Calculations on a missing O atom complexed with N replacing O (V_{O}–N_{O}) in monoclinic hafnium oxide (q = 0, S = 1/2, 4-fold and 3-fold coordinated O sites with mean Hf–O distances of 2.20 and 2.08 Å, approximate C1 symmetry) with DD-PBE0 on HSE06 geometries yield a total net spin on hafnium atoms of 0.66 electrons, a total net spin on nitrogen atoms of 0.06 electrons and a total net spin on oxygen atoms of 0.28 electrons.
Calculations on a silicon–oxygen divacancy (V_{Si}–V_{O}) in hafnon (hafnium silicate) (defect charge -1, electron spin 1/2, point symmetry ~C1) with r2SCAN on HSE06 geometries (remark: this charge is never the stable one) yield a total net spin on hafnium atoms of -0.01 electrons, a total net spin on oxygen atoms of 1.00 electrons and a total net spin on silicon atoms of 0.01 electrons.